Simulation summary

Task: estimate the r²SCAN+rVV10 result for amorphous As40In9Se51 (remark: a learned potential made the glass).
Answer: mass density 4.76 g/cc

Task: estimate the r²SCAN+rVV10 result for La0.55Al0.45O0.75N0.5 glass (remark: a learned potential made the glass).
Answer: mass density 5.256 g/cc, Young modulus 97.043 GPa, average cation coordination number 5.307, average nearest-neighbor bond length 2.290 Å and formation energy relative to the pure elements -2.616 eV atom⁻¹

Q: What does r²SCAN+rVV10 give for Te53Ge25Ga22 glass (remark: a learned potential made the glass)?
A: The mass density is 5.36 g/cc.

Q: What does r²SCAN+rVV10 give for S40Se30Ge23In7 glass (remark: a learned potential made the glass)?
A: The mass density is 3.578 g/cc, the Young modulus is 18.428 GPa, the mean coordination number ⟨r⟩ is 2.693, the average nearest-neighbor bond length is 2.352 Å and the formation energy relative to the pure elements is -0.262 eV atom⁻¹.